First-principles data

## Ag3AuCs4O4 [Fmm2, No. 42]
PBEsol results
CBM effective mass: 0.37 mₑ

## HfSn2S6 [C2/m], sheet, 1 layer
PBE+D3(BJ) results
CBM effective mass: 0.60 mₑ

## Na2K2HCl3 [I4/mmm]
RPBE results
CBM effective mass: 1.25 mₑ

## Na7LiB4O10 [P1]
LDA results
CBM effective mass: 0.54 mₑ

## HO2Sc [Cmc21, No. 36]
vdW-DF-cx results
remark: doubtful
CBM effective mass: 1.71 mₑ

## ordered AlS0.5Se0.5 [P-6m2, No. 187]
PBE+D3(BJ) results
CBM effective mass: 0.50 mₑ

## MoRb4S4 [P-43m, No. 215]
PBE results
remark: doubtful
CBM effective mass: 1.01 mₑ

## ClINiO8 [R3, No. 146]
rVV10 results
CBM effective mass: 0.65 mₑ

## O4S3SeTh4 [I4mm, No. 107]
r²SCAN results
CBM effective mass: 0.50 mₑ

## Cl8Li6Mn [Fm-3m, No. 225]
PBE results
remark: doubtful
CBM effective mass: 5.01 mₑ

## LiNa2S3 [Amm2, No. 38]
PBEsol results
CBM effective mass: 0.31 mₑ

## Cs5KSe4Zn [Cc, No. 9]
PBEsol results
CBM effective mass: 0.26 mₑ

## CdTa2O6 [C2/m]
optB88-vdW results
CBM effective mass: 0.90 mₑ

## Cd8Zn4SeS7Te4 [P1]
r²SCAN results
CBM effective mass: 0.14 mₑ

## BN [P-6m2, No. 187], atomically thin sheet, layer count 3
GLLB-SC results
CBM effective mass: 0.54 mₑ

## Cs4Sn3PbF12 [Im-3m]
PBE results
CBM effective mass: 0.34 mₑ

## SnGe3F8 [C2]
PBE results
CBM effective mass: 0.87 mₑ

## Hf2S4Se2Zr [C2/m, No. 12]
vdW-DF-C09 results
remark: doubtful
CBM effective mass: 0.52 mₑ

## CrMoO6 [Pmc21, No. 26]
PBEsol results
remark: doubtful
CBM effective mass: 1.45 mₑ

## ZnSiCS [R3m]
LDA results
CBM effective mass: 0.32 mₑ

## Bi2GeTe4 [R3m, No. 160]
vdW-DF2 results
remark: doubtful
CBM effective mass: 0.37 mₑ

## Al2InO6Y [R3, No. 146]
PBE results
CBM effective mass: 0.37 mₑ

## AlNbO4 [Cmmm, No. 65]
PBE results
CBM effective mass: 0.87 mₑ

## SSeSi [P3m1, No. 156]
r2SCAN+D3(BJ) results
CBM effective mass: 0.35 mₑ

## KLiNb2O6 [R3, No. 146]
PBEsol results
CBM effective mass: 0.99 mₑ

## Al2InGaN4 [Cm]
PBE results
CBM effective mass: 0.19 mₑ

## Na2NbS6Ta [R3, No. 146]
LDA results
CBM effective mass: 0.46 mₑ

## Bi2Te3 [R-3m, No. 166], atomically thin sheet, layer count 2
PBE+D3(BJ) results
CBM effective mass: 0.08 mₑ

## AlAs2In4P3 [Cm, No. 8]
LDA results
CBM effective mass: 0.04 mₑ

## InN6Sc3Y2 [Pm, No. 6]
PBE results
CBM effective mass: 0.50 mₑ

## CdF16HgMg6 [C2/m, No. 12]
PBEsol results
CBM effective mass: 0.90 mₑ

## S2Sb4SeTe3 [P1, No. 1]
PBE+D3(BJ) results
remark: doubtful: the gap is so narrow that the bands may be inverted
CBM effective mass: 0.18 mₑ